DFT results

Crystal & Space group & System & Method & Remark & Result \\
\hline
Ru$_{2}$Al$_{3}$ & #139 & vacancy-assisted Si migration, from Si_Ru plus V_Ru, ground-state pair has Si moved to the Al sublattice, rich-limit chemical potentials from the elements or vanishing vacancy formation energy, competing compounds neglected & r2SCAN & this method missed its lab check; may not be converged with the cell's size; an upper bound; diffusion in real samples may be far faster & Ru-rich activation energy for diffusion via equilibrium vacancies 4.65 eV; Al-rich activation energy for diffusion via equilibrium vacancies 2.73 eV \\
Nb$_{2}$N & #162 & vacancy-assisted vanadium migration, Nb sublattice, paired with V_Nb, rich limits at the elemental references or the onset of spontaneous vacancy formation, other compounds not considered & optB86b-vdW on r2SCAN geometries & the same calculation in r2SCAN missed its lab check; diffusion in real samples may be far faster & Nb-rich activation energy for diffusion via equilibrium vacancies 5.90 eV; N-rich activation energy for diffusion via equilibrium vacancies 4.32 eV \\
MoP & #187 & vacancy-assisted Be migration, Mo sublattice, paired with V_Mo, rich limits at the elemental references or the onset of spontaneous vacancy formation, other compounds not considered & r2SCAN & this method missed its lab check; a structure wasn't relaxed in its final electronic state; an upper bound; diffusion in real samples may be far faster & Mo-rich activation energy for diffusion via equilibrium vacancies 5.97 eV; P-rich activation energy for diffusion via equilibrium vacancies 4.55 eV \\